Computed values

SrCu3O4 [Cmmm] was studied in r2SCAN meta-GGA, where its root mean square displacement (RMSD) of Sr along the crystallographic a axis at 298 K equals 0.086 Å, its b-axis RMS displacement of Sr at 298 K equals 0.088 Å, its root-mean-square displacement of strontium along the c axis at 298 K equals 0.087 Å, its root mean square displacement (RMSD) of Cu along the crystallographic a axis at 298 K equals 0.063 Å, its b-axis RMS displacement of Cu at 298 K equals 0.063 Å and its root-mean-square displacement of copper along the c axis at 298 K equals 0.120 Å. Rb2CoF4 [I4/mmm] was studied in r²SCAN+U, where its root-mean-square displacement of rubidium along the c axis at 298 K equals 0.112 Å, its root-mean-square displacement of rubidium perpendicular to the c axis at 298 K equals 0.121 Å, its root-mean-square displacement of cobalt along the c axis at 298 K equals 0.095 Å, its root-mean-square displacement of cobalt perpendicular to the c axis at 298 K equals 0.084 Å, its root-mean-square displacement of fluorine along the c axis at 298 K equals 0.118 Å and its root-mean-square displacement of fluorine perpendicular to the c axis at 298 K equals 0.122 Å. Ca5Ga6O14 [Cmc21] was studied in r2SCAN meta-GGA, where its root mean square displacement (RMSD) of O along the crystallographic a axis at 298 K equals 0.100 Å, its b-axis RMS displacement of O at 298 K equals 0.102 Å and its root-mean-square displacement of oxygen along the c axis at 298 K equals 0.086 Å. RbLu(SO4)2 [P2/c] was studied in r2SCAN meta-GGA, where its root mean square displacement (RMSD) of Rb along the crystallographic a axis at 298 K equals 0.117 Å, its b-axis RMS displacement of Rb at 298 K equals 0.123 Å, its root-mean-square displacement of rubidium along the c axis at 298 K equals 0.161 Å, its root mean square displacement (RMSD) of Lu along the crystallographic a axis at 298 K equals 0.087 Å, its b-axis RMS displacement of Lu at 298 K equals 0.075 Å and its root-mean-square displacement of lutetium along the c axis at 298 K equals 0.082 Å. RbTmS2 [R-3m] was studied in r²SCAN+rVV10, where its root-mean-square displacement of rubidium along the c axis at 298 K equals 0.106 Å, its root-mean-square displacement of rubidium perpendicular to the c axis at 298 K equals 0.125 Å, its root-mean-square displacement of thulium along the c axis at 298 K equals 0.090 Å, its root-mean-square displacement of thulium perpendicular to the c axis at 298 K equals 0.080 Å, its root-mean-square displacement of sulfur along the c axis at 298 K equals 0.090 Å and its root-mean-square displacement of sulfur perpendicular to the c axis at 298 K equals 0.088 Å. FeVAsO6 [P4_2nm] was studied in r²SCAN+U, where its root-mean-square displacement of iron along the c axis at 298 K equals 0.057 Å, its root-mean-square displacement of iron perpendicular to the c axis at 298 K equals 0.063 Å, its root-mean-square displacement of vanadium along the c axis at 298 K equals 0.051 Å, its root-mean-square displacement of vanadium perpendicular to the c axis at 298 K equals 0.061 Å, its root-mean-square displacement of arsenic along the c axis at 298 K equals 0.049 Å and its root-mean-square displacement of arsenic perpendicular to the c axis at 298 K equals 0.052 Å. Within r²SCAN+rVV10, CaLa2Te4 [P2/m] is found to have a root mean square displacement (RMSD) of Te along the crystallographic a axis at 298 K of 0.110 Å, a b-axis RMS displacement of Te at 298 K of 0.109 Å and a root-mean-square displacement of tellurium along the c axis at 298 K of 0.110 Å. Within r2SCAN meta-GGA, zinc selenite [P2_1/c] is found to have a root mean square displacement (RMSD) of O along the crystallographic a axis at 298 K of 0.124 Å, a b-axis RMS displacement of O at 298 K of 0.124 Å and a root-mean-square displacement of oxygen along the c axis at 298 K of 0.118 Å. Within r2SCAN meta-GGA, Rb4ThO4 [C2/m] is found to have a root mean square displacement (RMSD) of O along the crystallographic a axis at 298 K of 0.128 Å, a b-axis RMS displacement of O at 298 K of 0.109 Å and a root-mean-square displacement of oxygen along the c axis at 298 K of 0.134 Å. Within r2SCAN meta-GGA, LaAuOS [Cmme] is found to have a root mean square displacement (RMSD) of La along the crystallographic a axis at 298 K of 0.076 Å, a b-axis RMS displacement of La at 298 K of 0.076 Å, a root-mean-square displacement of lanthanum along the c axis at 298 K of 0.083 Å, a root mean square displacement (RMSD) of Au along the crystallographic a axis at 298 K of 0.103 Å, a b-axis RMS displacement of Au at 298 K of 0.108 Å and a root-mean-square displacement of gold along the c axis at 298 K of 0.108 Å. zhangpeishanite (barium fluoride chloride) was studied in r2SCAN meta-GGA, where its root-mean-square displacement of barium along the c axis at 298 K equals 0.104 Å, its root-mean-square displacement of barium perpendicular to the c axis at 298 K equals 0.095 Å, its root-mean-square displacement of chlorine along the c axis at 298 K equals 0.121 Å, its root-mean-square displacement of chlorine perpendicular to the c axis at 298 K equals 0.124 Å, its root-mean-square displacement of fluorine along the c axis at 298 K equals 0.117 Å and its root-mean-square displacement of fluorine perpendicular to the c axis at 298 K equals 0.113 Å. Lu6Ge4O17 [P2/c] was studied in r2SCAN meta-GGA, where its root mean square displacement (RMSD) of Lu along the crystallographic a axis at 298 K equals 0.070 Å, its b-axis RMS displacement of Lu at 298 K equals 0.071 Å, its root-mean-square displacement of lutetium along the c axis at 298 K equals 0.068 Å, its root mean square displacement (RMSD) of Ge along the crystallographic a axis at 298 K equals 0.064 Å, its b-axis RMS displacement of Ge at 298 K equals 0.064 Å and its root-mean-square displacement of germanium along the c axis at 298 K equals 0.069 Å.